Calculated properties

| compound | system | method | remark | result |
|---|---|---|---|---|
| interstitial hydrogen near the interface between amorphous HfO2 and the underlying amorphous SiO2 | 5.5 Å into the amorphous HfO2 from interface 2, bonded to 1 O at charge +2, bonded to 3 Hf at charge -1 | HISS | one site in one model; a metastable level in HSE06; the H stays a proton, with its electrons on the stack's own atoms; the same calculation in HSE06 missed its lab check | transition level above valence band of amorphous HfO2 (0/-1) 3.27 eV |
| vacant O site near the boundary between non-crystalline HfO2 and non-crystalline Al2O3 | 3.0 Å into the amorphous HfO2 from interface 2, at a site bonded to 2 Hf | TASK | one site in one model; a lower structure may be missing; the same calculation in HSE06 missed its lab check | transition level above valence band of amorphous HfO2 (+2/+1) 3.35 eV |